Simulation summary

Crystal	Symmetry	System	Method	Remark	Result
SSeZn2	R3m	(11-20)-oriented surface, 5.8 Å thick	DFT-PBEsol	-	electron affinity 3.71 eV
AlGaO6Sc2	R3	neutral Al on the Sc site (site 1 of 2), vs. pure elements, 40 atoms/cell	LAK	doubtful: it includes the strain energy of another functional's geometry	formation energy 1.85 eV
Si2Sn	Imm2	(010)-oriented surface, 6.1 Å slab, dangling bonds saturated with H	HSE06@PBE	-	ionization energy 5.14 eV
Ti2N2ClBr	Pmm2	Te substituting for Br, 1 in 4	DFT-r2SCAN	-	largest spin moment on one atom 0.300 μB